Q: What does r2SCAN+U give for Cs2Cu(SeO4)2 (space group P-1)?
A: The formation energy is -1.3 eV/atom.

Q: What does r²SCAN give for Y<sub>3</sub>SbS<sub>6</sub> (space group Cmc2<sub>1</sub>, orthorhombic)?
A: The formation energy is -1.8 eV/atom.

Q: What does r²SCAN give for BaSc<sub>2</sub>S<sub>3</sub> (barium scandium sulfide) (space group P-3m1, trigonal)?
A: The formation energy is -2.1 eV/atom.

Task: estimate the r²SCAN result for AuTi<sub>4</sub>C<sub>2</sub>S (space group P-6m2, hexagonal).
Answer: formation energy -1.1 eV/atom

Task: estimate the r2SCAN+rVV10 result for NbCs<sub>2</sub>SeBr<sub>5</sub> (space group I4mm, tetragonal).
Answer: formation energy -1.5 eV/atom

Task: estimate the r²SCAN result for Ta<sub>2</sub>V<sub>3</sub>Mo<sub>3</sub> intermetallic (space group Immm, orthorhombic).
Answer: formation energy -0.1 eV/atom

Q: What does r2SCAN+U give for TiVO<sub>4</sub> (titanium vanadium oxide) (space group P2<sub>1</sub>/c, monoclinic)?
A: The formation energy is -2.8 eV/atom.

Q: What does r²SCAN give for Sc<sub>2</sub>Cu<sub>3</sub>Ag intermetallic (space group P4mm, tetragonal)?
A: The formation energy is -0.2 eV/atom.

Task: estimate the r²SCAN result for PdAu<sub>2</sub>Zn<sub>2</sub> intermetallic (space group R-3m, rhombohedral).
Answer: formation energy -0.3 eV/atom

Q: What does r²SCAN give for La<sub>3</sub>NiCu<sub>3</sub> intermetallic (space group Imm2, orthorhombic)?
A: The formation energy is -0.2 eV/atom.

Task: estimate the r²SCAN result for ZrNiZn intermetallic (space group P-62m, hexagonal).
Answer: formation energy -0.4 eV/atom

Q: What does r²SCAN give for Sc<sub>2</sub>CoPd intermetallic (space group P4/mmm, tetragonal)?
A: The formation energy is -0.6 eV/atom.